Simulation summary

Task: estimate the r²SCAN result for the NbPd₇ (110) surface (space group No. 65).
Answer: surface formation energy 1.76 J/m^2

Task: estimate the isotropic Eliashberg theory in PBEsol result for LaAlGe₂ (space group No. 164).
Answer: isotropic Migdal–Eliashberg critical temperature 2.8 K

Task: estimate the r²SCAN result for Sc₆MnBi₂ (space group No. 189).
Answer: modulus of elasticity in shear 38 GPa and Young's modulus (Y) 95 GPa

Task: estimate the r2SCAN, with independent particles result for Sr₃CaPd (space group No. 8).
Answer: Im(ñ) of the film at 193 nm 0.98, film refractive index at 193 nm 0.91 and absorber thickness for OD = 3 at λ = 193 nm 114 nm

Q: What does r2SCAN+rVV10, quasi-harmonic to first order give for CuIn2PS2 (space group I-4m2)?
A: The r²SCAN mean coefficient of linear thermal expansion (CLTE) between 300 and 1000 K is 7.7 ppm/°C, the isochoric temperature derivative of pressure at 300 K from r2SCAN is 1.50 MPa/K, the thermodynamic Gruneisen parameter γth at T = 300 K from the r2SCAN meta-GGA is 0.89, the average linear CTE at 300 K (r2SCAN) is 6.9 ppm/°C, the αa (300 K, r2SCAN) is 7.9 ppm/°C and the r2SCAN lattice thermal expansion coefficient (1/b)(db/dT) at 300 K is 7.9 ppm/°C.

Task: estimate the r2SCAN+D4 result for HgP₄ (space group No. 164).
Answer: B0 33 GPa

Q: What does r²SCAN give for Gd₃AlO₆ (space group No. 36)?
A: The κ-weighted median phonon MFP (r2SCAN, BTE, 300 K) is 59.8 nm and the Γ_4ph/Γ_total of heat-carrying phonons at 300 K (r2SCAN, BTE) is 7.0 %.

Q: What does r2SCAN+U give for Mg₃NiO₄ (space group No. 221)?
A: The absolute ratio of negative- to positive-Grüneisen mode contributions to thermal expansion at 300 K, calculated with r²SCAN+U is 0.00 % and the mean linear CTE at 300 K (r2SCAN+U, full QHA) is 10.8 ppm/°C.

Task: estimate the r2SCAN+rVV10 result for ordered PdSe₀.₅S₀.₅ (space group No. 77).
Answer: volume 18.5 A^3/atom

Q: What does fully quasi-harmonic phonons in HSE06 (with r2SCAN's k-mesh correction) give for HfTe₄ (space group No. 124)?
A: The αV/3 (300 K, full QHA, HSE06) is 12.3 ppm/°C.

Task: estimate the G0W0 from r2SCAN result for CaLaHg₆ (space group No. 187).
Answer: inelastic lifetime τ of 2 eV electrons in the G0W0 approximation 6.3 fs, G0W0 electron inelastic mean free path at 2 eV 0.5 nm, G0W0 electron inelastic mean free path at 5 eV 0.5 nm, hot-hole lifetime at 2 eV (G0W0) 5.9 fs and hole IMFP at 2 eV (G0W0) 3.8 nm

Q: What does r2SCAN, with independent particles give for SrNiSn₃ (space group No. 107)?
A: The Im(ñ) of the film at 193 nm is 1.99 and the film refractive index at 193 nm is 0.84.